Computed values

Task: estimate the SevenNet-0 (machine-learned potential) result for ordered MgGe0.5Si0.5O3 (space group Cc, no. 9).
Answer: volume 11.8 Å³/atom

Q: What does GFN1-xTB (tight binding) give for ordered Ga0.75Al0.25N (space group P3m1, no. 156)?
A: The volume is 12.8 Å³/atom.

Task: estimate the PBE result for GaBAsSb (space group R3m, no. 160).
Answer: lowest q = 0 optical phonon frequency ν_opt (minus sign if imaginary) 71.89 cm-1

Task: estimate the PBE result for Cd7S2Se5 (space group Immm) (Immm order with 29% unlike pairs).
Answer: volume 22.8 Å³/atom

Q: What does PBEsol give for TaNbO5 (space group I4mm)?
A: The calculated Eg is 1.20 eV.

Task: estimate the PBEsol result for Ti2Ni2AlSb (space group R3m, no. 160) (+0.8% biaxial strain in the (0001) plane).
Answer: volume 16.1 Å³/atom

Task: estimate the r²SCAN result for ordered InTe0.5S0.5 (space group Fmmm, no. 69) (-1.6% biaxial strain in the (001) plane).
Answer: volume 29.6 Å³/atom

Q: What does PBEsol give for MgInAlO4 (space group R3m, no. 160) (remark: without LO-TO splitting)?
A: The maximum zone-center phonon frequency (no LO-TO splitting) is 704 cm-1.